Calculated properties

hybrid DFT (HSE06) predicts that the (001) surface of Rb2ZrCl2I4 in C2/m (19.2 Å film) has a theoretical band gap of 2.9 eV.
DFT (r2SCAN) gives a film with its surfaces parallel to the (11-20) planes of PdSe (about 11 Å thick, with Te for the outermost Se) a vacuum work function of 4.9 eV.